Computed values

Task: estimate the optPBE-vdW result for Ti$_2$ZnSn (space group I$\bar{4}$m2, no. 119).
Answer: minimum optical phonon frequency ω$_{min}$ at the Γ point (imaginary modes negative) 107.9 cm⁻¹

Task: estimate the HSE06 result for Na2InGaSe4 (space group I-4) (at 1 GPa).
Answer: minimum optical phonon frequency ω$_{min}$ at the Γ point (imaginary modes negative) 53.18 cm⁻¹

Task: estimate the PET-OMat-S (machine-learned potential) result for Hg4Be3Se2Te5 (space group R3m).
Answer: minimum optical phonon frequency ω$_{min}$ at the Γ point (imaginary modes negative) 16.92 cm⁻¹

Task: estimate the PBEsol result for hexagonal LiO (space group P63/mmc).
Answer: minimum optical phonon frequency ω$_{min}$ at the Γ point (imaginary modes negative) 129.9 cm⁻¹, average lattice thermal conductivity at 300 K 5.704 W/mK, 300 K lattice thermal conductivity (LTC) transverse to the c axis 6.190 W/mK, κ$_L$,c(300 K) 4.734 W/mK and lattice thermal conductivity (κ$_{xx}$ + κ$_{yy}$ + κ$_{zz}$)/3 at 300 K with one isotope per element 5.755 W/mK

Task: estimate the MACE-MPA-0 (machine-learned potential) result for K4Se3S (space group P3m1).
Answer: minimum optical phonon frequency ω$_{min}$ at the Γ point (imaginary modes negative) 39.56 cm⁻¹

Task: estimate the PBEsol result for Ag$_2$ScBO$_4$ (space group I$\bar{4}$, no. 82).
Answer: minimum optical phonon frequency ω$_{min}$ at the Γ point (imaginary modes negative) 58.35 cm⁻¹

Task: estimate the PBEsol result for Mg$_2$Hg$_5$S$_7$ (space group R3m, no. 160) (+1.5% shear strain between [0001] and [1-100]).
Answer: minimum optical phonon frequency ω$_{min}$ at the Γ point (imaginary modes negative) 15.58 cm⁻¹

Q: What does MACE-MPA-0 (machine-learned potential) give for ordered Mg$_{0.25}$Cd$_{0.75}$S$_{0.25}$Te$_{0.75}$ (space group P3m1, no. 156)?
A: The minimum optical phonon frequency ω$_{min}$ at the Γ point (imaginary modes negative) is 22.58 cm⁻¹.

Task: estimate the BEEF-vdW result for TiRhNiAl (space group F$\bar{4}$3m, no. 216).
Answer: minimum optical phonon frequency ω$_{min}$ at the Γ point (imaginary modes negative) 135.7 cm⁻¹

Task: estimate the r²SCAN result for SrZrSO$_6$ (space group P312, no. 149).
Answer: minimum optical phonon frequency ω$_{min}$ at the Γ point (imaginary modes negative) 52.60 cm⁻¹, ε$_∞$ (isotropic average) 3.475, mean long-wavelength refractive index 1.864 and extraordinary minus ordinary refractive index -0.235

Q: What does PBEsol give for AlB2-type TiB2 (space group P6/mmm) (-2.25% uniaxial strain along [11-20])?
A: The minimum optical phonon frequency ω$_{min}$ at the Γ point (imaginary modes negative) is 520.1 cm⁻¹.

Task: estimate the LDA result for Y2Se2Te (space group Immm).
Answer: minimum optical phonon frequency ω$_{min}$ at the Γ point (imaginary modes negative) 36.35 cm⁻¹